Computed values

With r2SCAN, we obtain for Ti4C2SbTe [P-6m2] an electric field gradient (EFG) V_zz at tellurium nuclei of 0.85 ×10²¹ V/m² and an EFG asymmetry parameter η at the Te site of 0.00.
With r2SCAN, we obtain for monoclinic TaInCa2O6 [P2_1/c, No. 14] a formation energy from the elements of -2.98 eV atom⁻¹.
With r2SCAN, we obtain for monoclinic PtPdSi2 [P2_1/m, No. 11] a (ρλ)_max (worst transport axis) of 20.3 ×10⁻¹⁶ Ω m².
With r2SCAN, we obtain for monoclinic GaCuNi [Cm, No. 8] a Ni 3d partial density of states at the Fermi level per eV per Ni atom of 0.60, a Cu 3d partial density of states at the Fermi level per eV per Cu atom of 0.12, a Ga 4s partial density of states at the Fermi level per eV per Ga atom of 0.058 and a Ga 4p partial density of states at the Fermi level per eV per Ga atom of 0.33.